bare ruthenium(0001), reaction [C7H5O]* + HfCp(NMe2)3 → NMe2* + [C7H5O]Hf(C5H5)(NMe2)2* (HfCp(NMe2)3 = (cyclopentadienyl)tris(dimethylamido)hafnium) at a full inhibitor layer of benzaldehyde (bound by benzaldehyde → C7H5O* + ½ H2; 2.5 per nm²), less one molecule per cell,, 1.57 nm² surface unit cell
functional: rev-vdW-DF2//r2SCAN+rVV10
remark: not checked against measurements; an unconfirmed saddle
transition-state energy relative to the separated reactants: 0.43 eV
E_TS − E_IS, with the adsorbed state as initial state (IS): 1.42 eV

amorphous Si₃N₄ with surface densities of 4.3 NH₂ and 4.3 NH per nm², reaction Ru(PhEt)(Et-chd) → Ru(PhEt)* + Et-chd (Ru(PhEt)(Et-chd) = (1-ethyl-1,4-cyclohexadiene)(ethylbenzene)ruthenium), 1.16 nm² surface unit cell
functional: rev-vdW-DF2//r2SCAN+rVV10
remark: r2SCAN+rVV10 missed its lab check on barriers; a lower path may exist; an approximate top, which may be no true saddle; its edge-sharing tetrahedra may be unusually reactive; one patch of a glass that a learned potential made; the slab has a lower form
transition-state energy relative to the separated reactants: 1.50 eV

borophosphosilicate glass with three B and two P to 14 Si (modelled as Si28B6P4O75), reaction B-O + H2O → B-OH + H-O of one molecule with one B-O bond, lowest found in a search over such bonds
functional: PBE0-D3(BJ) on r2SCAN+rVV10 geometries
remark: barely checked against measurements; the glass is a bond-switching model; probably about 0.2 eV too low, to judge by coupled cluster on molecules
saddle-point energy (isolated molecule + pristine glass taken as zero): 0.34 eV

hydrogenated amorphous silicon carbonitride (SiCN:H) with 39% H (modelled as Si36N22C28H54), reaction Si-CH3 + HCl → Si-Cl + CH4 of one molecule with one Si-CH3 bond, at one 1.86 Å bond picked as typical, with the attacked Si bonded to 2 N and 2 C, and the leaving C to 3 H and 1 Si at angles of 110°, 110° and 113° to the bond
functional: PBE0-D3(BJ) on r2SCAN+rVV10 geometries
remark: barely checked against measurements; the glass is a bond-switching model; probably about 0.2 eV too low, to judge by coupled cluster on molecules; the highest of 2 saddles; a higher saddle may lie on the way
saddle-point energy (isolated molecule + pristine glass taken as zero): 1.25 eV
activation energy relative to the molecule's lowest-energy state next to the bond: 1.49 eV

OH-terminated amorphous Al₂O₃ (7.2 OH nm⁻²), reaction WF6 → WF5* + F* at a full inhibitor layer of aniline (bound by aniline + OH* → C6H6N* + H2O; 4.5 per nm²), less one molecule per cell,, 1.11 nm² surface unit cell
functional: optB88-vdW//r2SCAN+rVV10
remark: not checked against measurements; an unconfirmed saddle; one patch of a glass that a learned potential made; the slab has a lower form
transition-state energy relative to the separated reactants: 0.93 eV
E_TS − E_IS, with the adsorbed state as initial state (IS): 1.75 eV
change in transition-state energy due to the inhibitor (inhibited − uninhibited, most favorable site on each): 2.22 eV

bare tungsten(110), reaction MoO2Cl2 → MoO2Cl* + Cl* at a full inhibitor layer of trimethoxy(propyl)silane (bound by Si(nPr)(OMe)3 → SiC5H13O2* + CH2O* + ½ H2; 2.0 per nm²), less one molecule per cell,, 1.48 nm² surface unit cell
functional: rev-vdW-DF2//r2SCAN+rVV10
remark: not checked against measurements; a higher saddle may lie on the way; from a constrained structure, not a true saddle; the reference layer relaxed to a lower form
transition-state energy relative to the separated reactants: -4.45 eV

OH-terminated amorphous HfO₂ (6.7 OH nm⁻²), reaction [I]* + Hf(NMe2)4 → NMe2* + [I]Hf(NMe2)3 (Hf(NMe2)4 = tetrakis(dimethylamido)hafnium) at a full inhibitor layer of iodoethane (bound by EtI → C2H5* + I*; 1.7 per nm²), 1.19 nm² surface unit cell
functional: optB88-vdW//r2SCAN+rVV10
remark: not checked against measurements; from a constrained structure, not a true saddle; one patch of a glass that a learned potential made; the constraint may raise the top
transition-state energy relative to the separated reactants: -0.63 eV

Hf₂Si₂O₅N₂ in non-crystalline form, reaction Hf-O + H2O → Hf-OH + H-O of one molecule with one Hf-O bond, at one 1.89 Å bond picked as typical, with the attacked Hf bonded to 3 O and 2 N, and the leaving O to 1 Si and 1 Hf at an angle of 157° to the bond
functional: rev-vdW-DF2 on r2SCAN+rVV10 geometries
remark: barely checked against measurements; a learned potential made the glass; probably about 0.2 eV too low, to judge by coupled cluster on molecules; the search is unsure in glasses with a metal; the attacked bond doesn't fully break
saddle-point energy (isolated molecule + pristine glass taken as zero): 1.16 eV
activation energy relative to the molecule's lowest-energy state next to the bond: 1.53 eV

amorphous SiO2, reaction Si-O + H2S → Si-SH + H-O of one molecule with one Si-O bond, mean over 3 typical bonds
functional: PBE0-D3(BJ) on r2SCAN+rVV10 geometries
remark: barely checked against measurements; a learned potential made the glass; probably about 0.2 eV too low, to judge by coupled cluster on molecules
saddle-point energy (isolated molecule + pristine glass taken as zero): 2.00 eV
activation energy relative to the molecule's lowest-energy state next to the bond: 2.09 eV

amorphous organosilicate dielectric (SiCOH) with a CH₂ bridge fraction of 0.25 (model composition Si₃₂C₁₆O₄₈H₃₂), reaction Si-O + H2O → Si-OH + H-O of one molecule with one Si-O bond, avg. over 3 typical bond sites
functional: r2SCAN on r2SCAN+rVV10 geometries
remark: barely checked against measurements; the glass is a bond-switching model; probably about 0.2 eV too low, to judge by coupled cluster on molecules
saddle-point energy (isolated molecule + pristine glass taken as zero): 1.59 eV
activation energy relative to the molecule's lowest-energy state next to the bond: 1.96 eV

bare cobalt(0001), reaction Ru(tmm)(CO)3 → Ru(tmm)(CO)2* + CO* (Ru(tmm)(CO)3 = tricarbonyl(trimethylenemethane)ruthenium) at a full inhibitor layer of acetylacetone (enol) (bound by Hacac → C5H7O2* + ½ H2; 2.7 per nm²), 1.47 nm² surface unit cell
functional: r2SCAN+rVV10
remark: not checked against measurements; from a constrained structure, not a true saddle; the inhibitors move aside, over an unknown barrier
transition-state energy relative to the separated reactants: 1.31 eV
E_TS − E_IS, with the adsorbed state as initial state (IS): 1.85 eV
change in transition-state energy due to the inhibitor (inhibited − uninhibited, most favorable site on each): 3.99 eV

OH-terminated amorphous TiO₂ (4.1 OH nm⁻²), reaction MoCl5 → MoCl4* + Cl* at a full inhibitor layer of 3-hexyne (bound by hexyne + H* → C6H11*; 2.7 per nm²), 1.46 nm² surface unit cell
functional: r2SCAN+rVV10
remark: not checked against measurements; from a constrained structure, not a true saddle; one patch of a glass that a learned potential made
transition-state energy relative to the separated reactants: -0.25 eV
E_TS − E_IS, with the adsorbed state as initial state (IS): 0.74 eV
change in transition-state energy due to the inhibitor (inhibited − uninhibited, most favorable site on each): 1.16 eV

bare TiN(100) slab, reaction [C4H7O]* + MoF6 → F* + [C4H7O]MoF5* at a full inhibitor layer of butanal (bound by butanal → C4H7O* + ½ H2; 5.6 per nm²), less one molecule per cell,, 1.78 nm² surface unit cell
functional: r2SCAN+rVV10
remark: not checked against measurements; a lower path may exist; from a constrained structure, not a true saddle; the top may be a constrained point on the way into the layer
transition-state energy relative to the separated reactants: -1.41 eV

MgSiO₃ in non-crystalline form, reaction Mg-O + H2O → Mg-OH + H-O of one molecule with one Mg-O bond, attack at the Mg of one MgO5 unit, on a typical 1.99 Å bond whose leaving O is linked to 1 Si and 2 Mg at 121° and 145° to it
functional: PBE0-D3(BJ) on r2SCAN+rVV10 geometries
remark: barely checked against measurements; a learned potential made the glass; other bonds change too; probably about 0.2 eV too low, to judge by coupled cluster on molecules; the search is unsure in glasses with a metal; the attacked bond doesn't fully break; the product is barely a minimum
saddle-point energy (isolated molecule + pristine glass taken as zero): 0.49 eV

Cu native-oxide surrogate, Cu₂O(100) with 5.6 bridging OH per square nanometer, reaction HfCl4 → HfCl3* + Cl* at a full inhibitor layer of acetylacetone (enol) (bound by Hacac + OH* → C5H7O2* + H2O; 2.8 per nm²), 1.43 nm² surface unit cell
functional: optB88-vdW//r2SCAN+rVV10
remark: not checked against measurements; from a constrained structure, not a true saddle; the top may be a constrained point on the way into the layer
transition-state energy relative to the separated reactants: 0.08 eV
change in transition-state energy due to the inhibitor (inhibited − uninhibited, most favorable site on each): 1.06 eV

bare molybdenum(110), reaction Mo(NtBu)2(NMe2)2 → Mo(NtBu)2(NMe2)* + NMe2* (Mo(NtBu)2(NMe2)2 = bis(tert-butylimido)bis(dimethylamido)molybdenum) at a full inhibitor layer of ethanol (bound by EtOH → C2H5O* + ½ H2; 5.9 per nm²), less one molecule per cell,, 1.54 nm² surface unit cell
functional: optB88-vdW//r2SCAN+rVV10
remark: not checked against measurements; a lower path may exist; from a constrained structure, not a true saddle; the inhibitors move aside, over an unknown barrier; the reference layer relaxed to a lower form
transition-state energy relative to the separated reactants: 1.53 eV
E_TS − E_IS, with the adsorbed state as initial state (IS): 2.50 eV
change in transition-state energy due to the inhibitor (inhibited − uninhibited, most favorable site on each): 5.55 eV

amorphous Ta2O5 with 4.7 OH per nm², reaction [C5H7O2]* + HfCl4 → Cl* + [C5H7O2]HfCl3* at a full inhibitor layer of acetylacetone (enol) (bound by Hacac + OH* → C5H7O2* + H2O; 3.1 per nm²), 1.27 nm² cell
functional: HSE06-D3(BJ)//r2SCAN+rVV10
remark: not checked against measurements; from a constrained structure, not a true saddle; one patch of a glass that a learned potential made; the slab has a lower form; the top may be a constrained point on the way into the layer
transition-state energy relative to the separated reactants: -0.71 eV

bare copper(111), reaction Hf(OiPr)4 → Hf(OiPr)3* + OiPr* (Hf(OiPr)4 = tetraisopropoxohafnium) at a full inhibitor layer of aniline (bound by aniline → C6H6N* + ½ H2; 5.4 per nm²), less one molecule per cell,, 1.48 nm² surface unit cell
functional: rev-vdW-DF2//r2SCAN+rVV10
remark: not checked against measurements; from a constrained structure, not a true saddle
transition-state energy relative to the separated reactants: 2.80 eV
E_TS − E_IS, with the adsorbed state as initial state (IS): 3.59 eV
change in transition-state energy due to the inhibitor (inhibited − uninhibited, most favorable site on each): 3.59 eV

amorphous WO3 with 4.1 OH per nm² (a model of tungsten's native oxide), reaction O-H* + Mo(C6H6)2 → O-Mo(C6H6)(C6H6·H)*, 1.46 nm² cell
functional: rev-vdW-DF2//r2SCAN+rVV10
remark: r2SCAN+rVV10 missed its lab check on barriers; a lower path may exist; a spin crossing wasn't calculated; a structure isn't fully relaxed; one patch of a glass that a learned potential made; the path was followed in a higher electronic state
transition-state energy relative to the separated reactants: -0.11 eV

H-terminated Si(100)-(2×1), one H per surface dimer atom, reaction Ru(tmm)(CO)3 → Ru(tmm)(CO)2* + CO (Ru(tmm)(CO)3 = tricarbonyl(trimethylenemethane)ruthenium) at a full inhibitor layer of butylphosphonic acid (bound by BuPO3H2 + H* → PC4H10O3* + H2; 5.1 per nm²), 1.18 nm² surface unit cell
functional: optB88-vdW//r2SCAN+rVV10
remark: not checked against measurements; a surface atom is drawn up, over an unknown barrier; from a constrained structure, not a true saddle; its electronic state is in doubt; other bonds change too
transition-state energy relative to the separated reactants: 4.62 eV
E_TS − E_IS, with the adsorbed state as initial state (IS): 5.23 eV
change in transition-state energy due to the inhibitor (inhibited − uninhibited, most favorable site on each): 3.55 eV

Ru(0001) surface covered by disordered RuO₂ with 3.8 OH/nm² (Ru native-oxide model), reaction O-H* + HfCl4 → O-HfCl3* + HCl at a full inhibitor layer of acetylacetone (enol) (bound by Hacac + OH* → C5H7O2* + H2O; 2.5 per nm²), less one molecule per cell,, 1.57 nm² surface unit cell
functional: r2SCAN+rVV10
remark: not checked against measurements; an unconfirmed saddle; one patch of a glass that a learned potential made
transition-state energy relative to the separated reactants: -1.90 eV
E_TS − E_IS, with the adsorbed state as initial state (IS): 0.29 eV
change in transition-state energy due to the inhibitor (inhibited − uninhibited, most favorable site on each): -0.55 eV

clean Si(001)-2×1, reaction PH3(g) → PH2* + H* (dissociative adsorption) at the two atoms of one dimer (bare Ge and bare Ge), 2.36 nm² cell
functional: HSE06-D3(BJ)//r2SCAN+rVV10
remark: r2SCAN+rVV10 missed its lab check on barriers
transition-state energy relative to the separated reactants: -0.22 eV
activation energy of the reverse reaction: 1.49 eV

bare NiAl(110) slab, reaction MoO2Cl2 → MoO2Cl* + Cl*, 0.92 nm² surface unit cell
functional: RPBE//r2SCAN+rVV10
remark: r2SCAN+rVV10 missed its lab check on barriers; a higher saddle may lie on the way
transition-state energy relative to the separated reactants: -0.70 eV

Si₄₄N₆₂H₂₆ supercell representing amorphous SiN:H with 20 at% H, reaction Si-H + HF → Si-F + H2 of one molecule with one Si-H bond, attack at Si bearing 1 H and 3 N, leaving H attached to 1 Si, at one 1.49 Å bond selected for a low-energy product
functional: r2SCAN+rVV10
remark: barely checked against measurements; the glass is a bond-switching model; probably about 0.2 eV too low, to judge by coupled cluster on molecules
saddle-point energy (isolated molecule + pristine glass taken as zero): 0.85 eV
activation energy relative to the molecule's lowest-energy state next to the bond: 1.02 eV

a-SiCN:H with 21 at.% H (modeled as Si₄₆N₃₂C₂₆H₂₈), reaction Si-N + NH3 → Si-NH2 + H-N of one molecule with one Si-N bond, avg. over 3 typical bond sites
functional: r2SCAN+rVV10
remark: barely checked against measurements; the glass is a bond-switching model; this glass's gap and easiest reactions may be those of defects; probably about 0.2 eV too low, to judge by coupled cluster on molecules; many such bonds gave no path; at some sites the attacked bond doesn't fully break; at some sites the search may have missed a lower form; at some sites a higher saddle may lie on the way
saddle-point energy (isolated molecule + pristine glass taken as zero): 2.59 eV

a-SiC:H (42 at.% H, Si₄₀C₄₄H₆₀), reaction Si-Si + HCl → Si-Cl + H-Si of one molecule with one Si-Si bond, lowest identified by screening such bonds
functional: r2SCAN+rVV10
remark: barely checked against measurements; the glass is a bond-switching model; probably about 0.2 eV too low, to judge by coupled cluster on molecules
saddle-point energy (isolated molecule + pristine glass taken as zero): 0.26 eV

amorphous silicon oxycarbide with 9% C and no H (modelled as Si42C10O64), reaction Si-C + H2 → Si-H + H-C of one molecule with one Si-C bond, at one 1.98 Å bond picked for a low transition state and for a low product, with the attacked Si bonded to 3 O and 1 C, and the leaving C to 4 Si at angles of 108°, 108° and 120° to the bond
functional: PBE0-D3(BJ) on r2SCAN+rVV10 geometries
remark: barely checked against measurements; the glass is a bond-switching model; other bonds change too; probably about 0.2 eV too low, to judge by coupled cluster on molecules
saddle-point energy (isolated molecule + pristine glass taken as zero): 1.68 eV
activation energy relative to the molecule's lowest-energy state next to the bond: 1.83 eV

GeO₂ in non-crystalline form, reaction Ge-O + HF → Ge-F + H-O of one molecule with one Ge-O bond, scission of a representative 1.75 Å bond, with 4 O around the attacked germanium and 2 Ge subtending 132° at the leaving oxygen
functional: rev-vdW-DF2 on r2SCAN+rVV10 geometries
remark: barely checked against measurements; a learned potential made the glass; other bonds change too; probably about 0.2 eV too low, to judge by coupled cluster on molecules; the attacked bond doesn't fully break
saddle-point energy (isolated molecule + pristine glass taken as zero): 0.46 eV
activation energy relative to the molecule's lowest-energy state next to the bond: 0.78 eV

a-SiBCN containing 8 at.% H (Si₂₈B₂₄N₅₄C₈H₁₀ cell), reaction B-C + NH3 → B-NH2 + H-C of one molecule with one B-C bond, scissile bond 1.72 Å, one site picked for a low-lying TS, B reaction center bound to 1 N and 2 C, departing C bound to 4 B at 87°, 109° and 119° from the scissile bond
functional: r2SCAN on r2SCAN+rVV10 geometries
remark: barely checked against measurements; the glass is a bond-switching model; this glass's gap and easiest reactions may be those of defects; probably about 0.2 eV too low, to judge by coupled cluster on molecules
saddle-point energy (isolated molecule + pristine glass taken as zero): 0.01 eV
activation energy relative to the molecule's lowest-energy state next to the bond: 1.04 eV

native oxide of molybdenum, modeled as amorphous MoO₃ with 4.1 OH per nm², reaction [C2H5O]* + Hf(NMe2)4 → NMe2* + [C2H5O]Hf(NMe2)3 (Hf(NMe2)4 = tetrakis(dimethylamido)hafnium) at a full inhibitor layer of ethanol (bound by EtOH + OH* → C2H5O* + H2O; 3.4 per nm²), less one molecule per cell,, 1.46 nm² surface unit cell
functional: rev-vdW-DF2//r2SCAN+rVV10
remark: not checked against measurements; a higher saddle may lie on the way; from a constrained structure, not a true saddle; one patch of a glass that a learned potential made
transition-state energy relative to the separated reactants: -1.48 eV

silicon-rich hydrogenated amorphous silicon nitride (SiN:H) with 13% H (modelled as Si52N56H16), reaction Si-Si + H2O → Si-OH + H-Si of one molecule with one Si-Si bond, lowest found in a search over such bonds
functional: r2SCAN+rVV10
remark: barely checked against measurements; the glass is a bond-switching model; probably about 0.2 eV too low, to judge by coupled cluster on molecules
saddle-point energy (isolated molecule + pristine glass taken as zero): 0.13 eV